Simulation summary

HSE run on GaB3AsBi3 in Cm finished: energy relative to the composition-weighted average of Ga4AsBi3 and B4AsBi3 in their I-42m forms = 98.55 meV atom⁻¹
HSE run on Ga3BAsBi3 in Cm finished: energy relative to the composition-weighted average of Ga4AsBi3 and B4AsBi3 in their I-42m forms = 53.66 meV atom⁻¹